Simulation summary

* HfSn₂Se₆ [R3̄], +3.6% uniaxial strain along [11-20]: rVV10 softest optical mode frequency at q = 0 (negative if unstable) 22.95 1/cm
* Zr₃CN [R3̄]: SevenNet-l3i5 (machine-learned potential) softest optical mode frequency at q = 0 (negative if unstable) 130.4 1/cm
* K2TeBr4I2 [I4/m]: HSE06 softest optical mode frequency at q = 0 (negative if unstable) 12.71 1/cm
* PtGaGe [F-43m]: LDA softest optical mode frequency at q = 0 (negative if unstable) 167.2 1/cm
* ordered KTe₀.₅S₁.₅ [Cc], on the lattice of Ag2TeS3: PBEsol softest optical mode frequency at q = 0 (negative if unstable) 43.23 1/cm, orientationally averaged electronic relative permittivity εr,∞ 7.957, directionally averaged long-wavelength refractive index 2.821
* In₂Ga₂P₃As [Cmm2]: r2SCAN softest optical mode frequency at q = 0 (negative if unstable) 67.80 1/cm, κl,avg (300 K) 30.67 W/mK, isotopically pure lattice thermal conductivity κ_pure at room temperature, averaged over x, y and z 31.08 W/mK
* Lu₂OSeF₂ [R3̄m], +2% biaxial strain in the (11-20) plane: PBEsol softest optical mode frequency at q = 0 (negative if unstable) 47.28 1/cm, orientationally averaged electronic relative permittivity εr,∞ 5.108, directionally averaged long-wavelength refractive index 2.260
* Cu2TiAs2 [P-3m1]: r2SCAN softest optical mode frequency at q = 0 (negative if unstable) 96.23 1/cm
* V2C [P-31m]: PET-OMAD-S (machine-learned potential) softest optical mode frequency at q = 0 (negative if unstable) 162.7 1/cm
* L12 Ni₃Co: SevenNet-0 (machine-learned potential) softest optical mode frequency at q = 0 (negative if unstable) 194.1 1/cm
* delta-AuSn, +1% uniaxial strain along [0001], other dimensions held: r2SCAN softest optical mode frequency at q = 0 (negative if unstable) 48.36 1/cm
* CoAgTe4 [P2/m], at 1.5 GPa: r2SCAN softest optical mode frequency at q = 0 (negative if unstable) 61.79 1/cm
* Pb₅SSe₃Te [I4mm], -2.25% uniaxial strain along [001], other dimensions held: r2SCAN softest optical mode frequency at q = 0 (negative if unstable) -60.82 1/cm
* Hf₄Nb₄InSn [Cmmm]: r2SCAN softest optical mode frequency at q = 0 (negative if unstable) 70.95 1/cm
* ordered Sn₀.₇₅Ge₀.₂₅O₂ [P4̄m2]: r2SCAN softest optical mode frequency at q = 0 (negative if unstable) 53.90 1/cm, κl,avg (300 K) 7.672 W/mK, κL perpendicular to c at room temperature 8.887 W/mK, κL along the c axis at room temperature 5.241 W/mK, isotopically pure lattice thermal conductivity κ_pure at room temperature, averaged over x, y and z 7.743 W/mK
* 1T-ZrTe2 [P-3m1], +3% uniaxial strain along [11-20], other dimensions held: BEEF-vdW softest optical mode frequency at q = 0 (negative if unstable) 91.51 1/cm
* SrNiMn₂ [R3m]: PET-OMat-S (machine-learned potential) (remark: not the ground state) softest optical mode frequency at q = 0 (negative if unstable) 72.76 1/cm
* PtNi₅ [P4/mmm], on the lattice of CoNi5: MACE-MPA-0 (machine-learned potential) softest optical mode frequency at q = 0 (negative if unstable) 91.93 1/cm
* Rb2NaKH4 [Cmmm]: LDA softest optical mode frequency at q = 0 (negative if unstable) -73.63 1/cm
* MgHgZn2S4 [P3m1]: PBEsol softest optical mode frequency at q = 0 (negative if unstable) 32.28 1/cm
* TiV₃C₄ [Pmm2]: PBEsol softest optical mode frequency at q = 0 (negative if unstable) 130.6 1/cm
* TiRuNiAl [F4̄3m], on the lattice of TiFeNiAl: PBEsol softest optical mode frequency at q = 0 (negative if unstable) 230.5 1/cm
* ordered Cs₀.₅Li₂.₅Bi [P3m1]: PBEsol+D3(BJ) softest optical mode frequency at q = 0 (negative if unstable) 23.99 1/cm
* Ti₂Al₂CN [Imm2]: MACE-MPA-0 (machine-learned potential) softest optical mode frequency at q = 0 (negative if unstable) 152.3 1/cm
* CsPdO₆Br [P312], on the lattice of CsPdO6I: HSE06 softest optical mode frequency at q = 0 (negative if unstable) 44.70 1/cm
* Ca4MgSe5 [R-3m]: SevenNet-l3i5 (machine-learned potential) softest optical mode frequency at q = 0 (negative if unstable) 50.69 1/cm
* SrCd2O3 [Cmmm]: CHGNet 0.3.0 (machine-learned potential) softest optical mode frequency at q = 0 (negative if unstable) -241.7 1/cm
* In₃AlAs₂Bi₂ [P3m1]: PBEsol softest optical mode frequency at q = 0 (negative if unstable) 16.08 1/cm
* MoAlO₄ [Cmmm]: PBEsol softest optical mode frequency at q = 0 (negative if unstable) 145.2 1/cm
* spinel MgV2O4 [Fd-3m], +1.6% uniaxial strain along [001]: r2SCAN (remark: not the ground state; doubtful: the result may have an error that comes from the set-up or the analysis) softest optical mode frequency at q = 0 (negative if unstable) -1416 1/cm
* Ag3AsO4 [R3c]: PBEsol softest optical mode frequency at q = 0 (negative if unstable) 36.16 1/cm
* cubic perovskite lead titanate: LDA softest optical mode frequency at q = 0 (negative if unstable) -128.7 1/cm